Computed values

Formula  Symmetry  System  Theory  Remark  ¹⁴N A-tensor eigenvalue of smallest magnitude [MHz]  Intermediate-magnitude principal value of the ¹⁴N hyperfine tensor [MHz]  Largest-magnitude principal component of the nitrogen-14 hyperfine interaction [MHz]  Core spin-polarisation contribution to the ¹⁴N Fermi contact term [MHz]
wurtzite GaN  P63mc  Re on Ga's site, charge +3, spin 1/2, about Cs symmetry, nucleus: N with 1 Re at 1.86 Å and 3 Ga at 2.06 to 2.14 Å, 1.86 Å from the atom with the most spin  DFT-HSE06  -  3.98  -4.03  -4.99  -1.17
BN  F-43m  Si on B's site, charge 0, spin 1/2, about C3v symmetry, nucleus: N with 3 B at 1.58 Å and 1 Si at 1.69 Å, 1.69 Å from the atom with the most spin  DFT-HSE06  this charge is never the stable one; the cell is far too small for this state  24.9  24.9  25.1  0.63